## magnesium in place of an zirconium atom in amorphous Cu50Zr50, mean over sites
r²SCAN results
remark: not checked against measurements; a learned potential made the glass; only 1 site gave a value; sites were chosen for an easy hop of the host's atom
binding energy to a neighbouring Zr vacancy (positive if they attract): 0.02 eV
barrier to hop into a neighbouring Zr vacancy: 0.44 eV

## niobium in place of an zirconium atom in amorphous Cu50Zr50, mean over sites
RPBE on r2SCAN geometries results
remark: not checked against measurements; a learned potential made the glass; only 1 site gave a value; sites were chosen for an easy hop of the host's atom
binding energy to a neighbouring Zr vacancy (positive if they attract): -0.32 eV
barrier to hop into a neighbouring Zr vacancy: 0.51 eV

## Pd on Zr's site in amorphous Zr41Si11N48, mean over sites
PBEsol on r2SCAN geometries results
remark: not checked against measurements; a learned potential made the glass; some hops differ from the host atom's; some hops don't start from their lowest state; sites were chosen for an easy hop of the host's atom
binding energy to a neighbouring Zr vacancy (positive if they attract): -0.78 eV